Calculated properties

crystal	symmetry	system	theory	remark	result
alpha-Al2O3	R-3c	Pb on Al's site, charge +1, atom: Al with 6 O at 1.84 to 2.02 Å, 2.9 Å from the defect	r2SCAN ΔSCF	such values missed their lab check, which had only other elements	Al 2p core-level shift relative to the perfect crystal 0.51 eV; Al 2p initial-state CLS vs. defect-free bulk 0.55 eV; final-state contribution to the Al 2p core-level shift relative to the perfect crystal -0.04 eV
Al2O3 on Al0.25Ga0.75N(0001)	-	Al atom (bonded to 5 O at 1.83 to 1.97 Å; 1.7 Å into the amorphous Al2O3 from the interface at the Ga face (0001) of Al0.25Ga0.75N) in a stack	PBEsol ΔSCF on HSE06 geometries	atoms' shifts narrowly missed their lab check; one small model of the interface; the glass has partly ordered; the frozen core made Al's shifts 12% off in test molecules; includes this model's interface dipole	Al 2p binding energy shift relative to the average inside the Al₀.₂₅Ga₀.₇₅N layer 1.43 eV; initial-state component of the aluminum 2p chemical shift from the mean peak position inside the Al₀.₂₅Ga₀.₇₅N 0.86 eV; Al 2p binding-energy shift due to final-state effects (reference: average line inside the Al₀.₂₅Ga₀.₇₅N) 0.57 eV
Al2O3 on cation-terminated In0.5Ga0.5As(001)	-	Al atom (bonded to 4 O at 1.75 to 1.86 Å; 1.1 Å into the amorphous Al2O3 from the interface) in a stack	HSE06 ΔSCF	atoms' shifts narrowly missed their lab check; one small model of the interface; the alloy is an ordered stand-in; the frozen core made Al's shifts 12% off in test molecules	EB − ⟨EB⟩ for Al 2p (average taken inside the amorphous Al₂O₃) -0.09 eV
2H-aluminum nitride	-	nitrogen interstitial, charge +3, atom: Al with 5 N at 1.84 to 2.32 Å and 3 Al at 2.59 to 2.60 Å, 2.3 Å from the defect	HSE06 ΔSCF on r2SCAN geometries	such values missed their lab check, which had only other elements	Al 2p core-level shift relative to the perfect crystal 1.80 eV
a-Al₂O₃/a-SiO₂ stack	-	Al atom (bonded to 3 O at 1.77 to 1.78 Å and 1 Si at 2.39 Å; 1.6 Å from the defect's centre; 2.0 Å into the amorphous Al2O3 from the interface) at an O vacancy (charge 0; 0.6 Å into the amorphous Al2O3 from the interface) in a stack	PBEsol ΔSCF on HSE06 geometries	atoms' shifts narrowly missed their lab check; one small model of the interface; the frozen core made Al's shifts 12% off in test molecules	Al 2p core-level shift relative to the same atom in the defect-free structure -0.26 eV; ΔEB^initial(Al 2p) vs. the same atom without the defect 0.14 eV; screening part of the defect-induced Al 2p core-level shift (same atom, with vs. without the defect) -0.40 eV
a-HfO₂/a-Al₂O₃ stack	-	Al atom (bonded to 5 O at 1.79 to 2.19 Å; 1.7 Å from the defect's centre; 2.0 Å into the amorphous Al2O3 from the interface) at an O vacancy (charge +2; 0.3 Å into the amorphous Al2O3 from the interface) in a stack	PBEsol ΔSCF on HSE06 geometries	atoms' shifts narrowly missed their lab check; one small model of the interface; includes a wider rearrangement of the stack; atoms move off their sites; the defect has rebonded away from its first site; the frozen core made Al's shifts 12% off in test molecules	Al 2p core-level shift relative to the same atom in the defect-free structure 0.47 eV; ΔEB^initial(Al 2p) vs. the same atom without the defect 0.46 eV; screening part of the defect-induced Al 2p core-level shift (same atom, with vs. without the defect) 0.01 eV